{"compound": "titanium(IV) oxide (TiO2)", "space_group": "Fd-3m", "method": "HSE06 hybrid DFT", "minimum vertical separation between the two lowest conduction bands near the CBM (HSE06, up to 5 eV) [eV]": 0.00}
{"compound": "lead monoselenide (PbSe)", "space_group": "I41/amd", "method": "HSE06 hybrid DFT", "minimum vertical separation between the two lowest conduction bands near the CBM (HSE06, up to 5 eV) [eV]": 0.13}
{"compound": "ZrSe2S", "space_group": "P21/m", "system": "carriers: electrons", "method": "HSE06 hybrid DFT", "minimum vertical separation between the two lowest conduction bands near the CBM (HSE06, up to 5 eV) [eV]": 0.15, "limited electron density-of-states effective mass (HSE06) [m_e]": 0.76}
{"compound": "GaO(OH)", "space_group": "Pmn21", "method": "HSE06 hybrid DFT", "minimum vertical separation between the two lowest conduction bands near the CBM (HSE06, up to 5 eV) [eV]": 3.32}
{"compound": "ScSbSe3", "space_group": "I4/m", "system": "carriers: electrons", "method": "HSE06 hybrid DFT", "minimum vertical separation between the two lowest conduction bands near the CBM (HSE06, up to 5 eV) [eV]": 0.02, "limited electron density-of-states effective mass (HSE06) [m_e]": 1.19}
{"compound": "c-trizirconium tetranitride", "method": "HSE06 hybrid DFT", "minimum vertical separation between the two lowest conduction bands near the CBM (HSE06, up to 5 eV) [eV]": 0.00, "limited electron density-of-states effective mass (HSE06) [m_e]": 0.64}
{"compound": "ZnGa2GeP4", "space_group": "I-42m", "method": "HSE06 hybrid DFT", "minimum vertical separation between the two lowest conduction bands near the CBM (HSE06, up to 5 eV) [eV]": 0.15}
{"compound": "Li2SiP2", "space_group": "Fdd2", "system": "carriers: both", "method": "HSE06 hybrid DFT", "minimum vertical separation between the two lowest conduction bands near the CBM (HSE06, up to 5 eV) [eV]": 0.18, "smallest principal hole effective mass (HSE06) [m_e]": 0.64, "HSE06 hole effective mass along the heaviest direction [m_e]": 0.87, "assured hole density-of-states effective mass (HSE06) [m_e]": 0.74, "valence-band Nv*K* at the HSE06 level": 0.9, "assured hole Fermi surface complexity factor (HSE06)": 0.9}
{"compound": "NaLiCa4Sb2O2", "space_group": "P-4m2", "method": "HSE06 hybrid DFT", "minimum vertical separation between the two lowest conduction bands near the CBM (HSE06, up to 5 eV) [eV]": 0.24, "averaged effective mass of the heavier carrier type with the HSE06 hybrid functional [m_e]": 0.35}
{"compound": "AlGeSi2Te", "space_group": "R-3m", "method": "HSE06 hybrid DFT", "minimum vertical separation between the two lowest conduction bands near the CBM (HSE06, up to 5 eV) [eV]": 0.02}
{"compound": "Bi2O2(TeO3)", "space_group": "P1", "system": "carriers: electrons", "method": "HSE06 hybrid DFT", "minimum vertical separation between the two lowest conduction bands near the CBM (HSE06, up to 5 eV) [eV]": 0.47}
{"compound": "Ba3AlSb3", "space_group": "Cmce", "method": "HSE06 hybrid DFT", "minimum vertical separation between the two lowest conduction bands near the CBM (HSE06, up to 5 eV) [eV]": 0.33}